formula	space group	case	theory	remark	axial nickel-61 hyperfine coupling constant b (convention A∥ = a + 2b) [MHz]
monoclinic HfO2	P21/c, No. 14	Ni_{i}, charge +1, spin 1/2, about Ci symmetry, nucleus: Ni with 4 O at 1.98 to 1.99 Å and 2 Hf at 2.47 to 2.48 Å, part of the defect and with the most spin	PBEsol on HSE06 geometries	transition-metal guests' couplings missed their lab check; the orbital term is left out, and may be large	77.3